Calculated properties

- Li5AgO4 in C2/m: TASK median ħω of optical transitions 4.736 eV
- ZnTe in F-43m, Ga substituting for Zn, 12.5% Ga: DFT (r2SCAN) computed largest spacing between adjacent energy levels near the Fermi level 0.755 eV, computed gap between the highest occupied and lowest unoccupied levels 0.000 eV; vs expt.: undoped ZnTe (cubic, F-43m): band gap 2.26 eV (300 K)